Simulation summary

Calculations on a Mo atom (bonded to 6 C, and to 2 Ir of the surface) of intact adsorbed Mo(CO)6 on uncovered (111) face of iridium (areal coverage of 0.98 per square nanometer) with RPBE ΔSCF on r²SCAN+rVV10 geometries (remark: not checked against measurements; at best metastable, as a reacted form is lower; less sure for a transition metal in a compound) yield a Mo 3d5/2 core-level shift vs. Mo bonded to 6 C in gaseous molybdenum hexacarbonyl (adsorbate-free surface work function added) of -1.66 eV.